First-principles data

## BN (F-43m), interstitial H, charge 0, spin 1/2, about C3v symmetry, nucleus: B with 1 H at 1.31 Å and 3 N at 1.51 Å, with the most spin
PBEsol on HSE06 geometries results
isotropic ¹¹B hyperfine coupling a: 32.4 MHz
axial ¹¹B hyperfine coupling b (A∥ = a + 2b): 41.3 MHz
quadrupole coupling eQVzz/h of ¹¹B: -0.30 MHz
net spin on the atom (in its Voronoi cell): 0.338 electrons